Computed values

phosphorus at the Σ9 (114)[11̄0] symmetric tilt grain boundary in fcc iridium, substituting on the most open Ir site, one solute atom per 1.25 nm² by r2SCAN (remark: this method missed its lab check) => segregation energy from a substitutional site in bulk Ir (negative if bound) -1.10 eV